First-principles data

1. Si with 2×10¹³ cm⁻³ Ga at +0.32% strain: effective-mass theory with HSE06 parameters and dopant level binding energy 46.2 meV
2. strained Si:Sb (N_Sb = 7×10¹⁴ cm⁻³, ε = −0.025%): VASP (PBEsol) binding energy 35.9 meV, rms radius 3.11 nm, freeze-out temperature 58.0 K
3. GaAs:Mg ([Mg] = 2.3×10¹³ cm⁻³, ε = +0.6%): VASP (PBEsol) binding energy 16.3 meV, rms radius 5.62 nm, freeze-out temperature 26.6 K
4. Si with 1×10¹⁵ cm⁻³ Al at +0.38% strain: VASP (r2SCAN) binding energy 40.3 meV, rms radius 2.66 nm, freeze-out temperature 76.4 K
5. GaP with 6×10¹⁵ cm⁻³ Be at +0.6% strain: VASP (PBEsol) binding energy 43.0 meV, rms radius 2.59 nm, freeze-out temperature 101 K
6. GaAs (dopant: Ge, dopant density: 6×10¹⁵/cm³, applied strain: +0.45%): VASP (PBEsol) binding energy 22.3 meV, rms radius 4.24 nm, freeze-out temperature 71.0 K
7. silicon doped with 5×10¹⁶ cm⁻³ bismuth and strained by −0.3%: VASP (PBEsol) binding energy 44.5 meV, rms radius 2.59 nm, freeze-out temperature 127 K
8. InP doped with magnesium to 2×10¹⁶ cm⁻³ and strained by +0.5%: VASP (PBEsol) binding energy 29.3 meV, rms radius 3.40 nm, freeze-out temperature 95.1 K
9. GaP:Mg ([Mg] = 1×10¹³ cm⁻³, ε = +0.44%): VASP (PBEsol) binding energy 44.4 meV, rms radius 2.55 nm
10. Cd-doped GaAs (1.3×10¹⁴ cm⁻³) under +0.26% strain: VASP (PBEsol) binding energy 23.9 meV, rms radius 4.17 nm, freeze-out temperature 41.7 K
11. Si with 4×10¹⁴ cm⁻³ B at +0.5% strain: VASP (PBEsol) binding energy 33.9 meV, rms radius 3.08 nm, freeze-out temperature 59.9 K
12. InP with 1.2×10¹⁵ cm⁻³ Hg at +0.52% strain: VASP (PBEsol) binding energy 49.8 meV, rms radius 2.19 nm, freeze-out temperature 91.7 K
13. GaP (dopant: Cd, dopant density: 1×10¹⁵/cm³, applied strain: +0.39%): VASP (PBEsol) binding energy 60.5 meV, rms radius 1.99 nm, freeze-out temperature 102 K
14. GaAs (dopant: Zn, dopant density: 1.1×10¹⁵/cm³, applied strain: +0.51%): VASP (r2SCAN) binding energy 21.9 meV, rms radius 4.30 nm, freeze-out temperature 52.1 K
15. InP (dopant: C, dopant density: 1×10¹⁵/cm³, applied strain: +0.5%): VASP (r2SCAN) binding energy 38.2 meV, rms radius 2.65 nm, freeze-out temperature 72.1 K
16. GaP doped with carbon to 8×10¹⁶ cm⁻³ and strained by +0.6%: VASP (PBEsol) binding energy 43.7 meV, rms radius 2.55 nm, freeze-out temperature 157 K
17. GaP:Zn ([Zn] = 1×10¹³ cm⁻³, ε = +0.45%): VASP (r2SCAN) binding energy 54.5 meV, rms radius 2.13 nm, freeze-out temperature 60.2 K
18. InP:Cd ([Cd] = 1×10¹³ cm⁻³, ε = +0.6%): effective-mass theory with HSE06 parameters and dopant level binding energy 39.5 meV, rms radius 2.55 nm
19. InP (dopant: Zn, dopant density: 1.1×10¹⁵/cm³, applied strain: +0.51%): effective-mass theory with HSE06 parameters and dopant level binding energy 36.9 meV, rms radius 2.72 nm